Calculated properties

r²SCAN+U predicts that ZnFe(CO3)2 (space group No. 2) (300 K) has a 3rd-order/2nd-order force ratio in percent for thermal displacements with classical statistics of 12, a percentage of the inverse lifetime of heat-carrying phonons due to four-phonon collisions of 7 and a Wigner coherence term as a percentage of total κL of 7.